First-principles data

At the HSE06 + a hydrogenic model with r²SCAN's band mass level, H at an interstitial site (Hᵢ) in zinc-blende cadmium sulphide shows an ε(0/1+) − Ev of 2.08 eV and an Ec − ε(0/1+) of 0.03 eV.

According to r²SCAN+rVV10+SOC, In_W defect in a free-standing 2H-WS₂ monolayer (remark: such values missed their lab check) has an ε(0/1+) − Ev of -0.11 eV, an Ec − ε(0/1+) of 1.82 eV, a defect level ε(+1/0) with respect to the vacuum level of -5.83 eV, an ε(1-/0) − Ev of 0.94 eV, an Ec − ε(1-/0) of 0.77 eV and a defect level ε(0/-1) with respect to the vacuum level of -4.78 eV.

At the r²SCAN level, the N_O defect in amorphous Ga₂O₃ (at the oxygen site whose three bonds to gallium measured 1.86, 1.86 and 1.91 Å before defect formation) (remark: a learned potential made the glass; not checked against measurements, and a related check on crystals missed; one site in one model; includes a lasting rearrangement of the glass) shows an ε(1-/1+) − Ev of 1.55 eV.

At the r²SCAN with HSE06 band edges level, Bi on Ge's site in GeSi3 (P-4m2) (an ordered alloy) (remark: spin-orbit coupling matters here, and is left out; may be too deep; only probably shallow; this method missed its lab check) shows an ε(0/1+) − Ev of 0.85 eV and an Ec − ε(0/1+) of 0.08 eV.